At the HSE06 level, the complex formed by a substitutional Ca impurity at the Hf site and an interstitial Li atom in m-hafnium oxide (charge 0, spin 1/2, about C1 symmetry, nucleus: O with 2 Hf at 2.07 to 2.12 Å, 1 O at 2.29 Å and 1 Ca at 2.36 Å, with the most spin) (remark: this charge is never the stable one) shows a smallest-magnitude principal value of the ¹⁷O hyperfine tensor of 29.0 MHz, a ¹⁷O A-tensor eigenvalue of intermediate magnitude of 30.8 MHz, a principal component of A(¹⁷O) with the largest absolute value of -244 MHz and a core correction A1c to the ¹⁷O Fermi-contact hyperfine coupling of 78.1 MHz.

According to HSE06, the complex formed by a substitutional Ca impurity at the Al site and a vacant O site in alpha-alumina (charge 0, spin 1/2, about C1 symmetry, nucleus: O with 4 Al at 1.87 to 2.04 Å, 1.95 Å from the atom with the most spin) has a smallest-magnitude principal value of the ¹⁷O hyperfine tensor of -16.5 MHz, a ¹⁷O A-tensor eigenvalue of intermediate magnitude of -16.6 MHz, a principal component of A(¹⁷O) with the largest absolute value of -29.7 MHz and a core correction A1c to the ¹⁷O Fermi-contact hyperfine coupling of 3.13 MHz.

At the HSE06 level, Nb on Zr's site next to interstitial H in monoclinic ZrO2 (space group P21/c) (charge -1, spin 1/2, about C1 symmetry, nucleus: O with 3 Zr at 2.15 to 2.20 Å, 1 H at 2.26 Å and 1 Nb at 2.26 Å, 2.26 Å from the atom with the most spin) shows a smallest-magnitude principal value of the ¹⁷O hyperfine tensor of -1.90 MHz, a ¹⁷O A-tensor eigenvalue of intermediate magnitude of 3.20 MHz, a principal component of A(¹⁷O) with the largest absolute value of 5.71 MHz and a core correction A1c to the ¹⁷O Fermi-contact hyperfine coupling of -0.01 MHz.